First-principles data

PBE+D3(BJ) predicts that trigonal Sn3Se4Te2 (P-3m1) (-1% biaxial strain in the (0001) plane) has an out-of-plane strain ε_⊥ for the (0001) orientation of 1.165 %.